First-principles data

1. trigonal TaSiC₂ in P3m1, no. 156, -1.5% biaxial strain in the (0001) plane, other dimensions held: GGA-PBE electronic density of states near the Fermi level (within about 0.2 eV) 0.227 states/eV per atom